| compound | space group | method | result |
|---|---|---|---|
| RbInO2 | R-3m | hybrid DFT (HSE06) | magnetic moment per atom 0.00 Bohr magnetons per atom |
| tetragonal CuMn₂InSe₄ | P4₂/nmc, #137 | DFT-PBE | maximum on-site magnetic moment 3.67 μB; saturation magnetic polarisation Js 0.00 T; energy change from FM to the most stable non-FM ordering -637 meV per magnetic atom |